First-principles data

- GeTiY in P4/nmm, neutral Ti vacancy, calculated in a cell of 24 atoms: r2SCAN average outward displacement of the defect's nearest neighbors -0.027 Å, displacement d_max of the most displaced host atom 0.106 Å